Calculated properties

When perovskite CsCaF3 is calculated with DFT (PBEsol) (remark: without LO-TO splitting), the maximum zone-center phonon frequency (no LO-TO splitting) is 368 cm-1. When BaMnNiF7 [#5] is calculated with PBE+U, the mean atomic volume is 13.7 Å³ per atom. When BaAg5 [P6/mmm] is calculated with DFT (PBEsol), the lowest optical-branch frequency at the BZ center (negative for an imaginary mode) is 33.46 cm-1. We ran DFT (r2SCAN) on WMoC [Pnc2] (+1% uniaxial strain along [100]) and found that its density of states N(E) averaged over approximately EF ± 0.4 eV is 0.501 states/eV per atom, its energy relative to the unstrained structure is 1.393 meV per atom and its uniaxial normal stress (compression negative) is 3.908 GPa. We ran DFT (PBEsol) on Mn2Co5Ni [P4/mmm] (remark: doubtful) and found that its E_form is 0.05 eV per atom. When cubic BaTiO3 (uniaxial [110] strain of +1%, laterally clamped) is calculated with rigid-ion Morse (force field), the energy relative to the unstrained structure is 1.209 meV per atom and the uniaxial normal stress (compression negative) is 2.987 GPa. When TaWSe3Te [P3m1] is calculated with DFT (LDA), the density of states N(E) averaged over approximately EF ± 0.2 eV is 0.580 states/eV per atom. We ran AM05 on NaLiV4O8 [F-43m] (remark: doubtful: it includes the strain energy of another functional's geometry) and found that its E_form is -2.37 eV per atom. When Cs2CuScI6 [#225] is calculated with WC, the effective mass of electrons is 0.49 m_0. When CdF2 [#136] (ε_biax = +2.4% in the (001) plane, all other strains zero) is calculated with DFT (PBEsol), the calculated band gap is 2.78 eV. Measurements on unstrained CdF2 (Fm-3m) find a band gap of 8.0 eV (approximate value). We ran WC on an atomically thin sheet of Cd2ZnCl6 (+3.6% in-plane biaxial strain) and found that its calculated lowest direct band-gap energy E_dir is 4.135 eV. We ran hybrid DFT (HSE06) on a sheet of BiSbSe2Te and found that its calculated band gap is 1.29 eV. We ran PET-MAD-S 1.6 (machine-learned potential) on Hf2Zr2C3N [R-3m] and found that its modulus of rigidity (Hill average) is 155.7 GPa, its E_VRH is 377.9 GPa, its C11 is 423.8 GPa, its C12 is 114.2 GPa, its C13 is 124.5 GPa and its C33 is 402.4 GPa. We ran r2SCAN+D3(BJ) on HBr [I4mm] and found that its energy per atom referenced to the Cmc21 structure is 33.42 meV per atom. We ran DFT (LDA) on Ge2Sb2STe4 [Cm] and found that its mean atomic volume is 28.6 Å³ per atom. When K3W4O12 [Im-3m] is calculated with DFT (r2SCAN), the density of states N(E) averaged over approximately EF ± 0.4 eV is 0.176 states/eV per atom.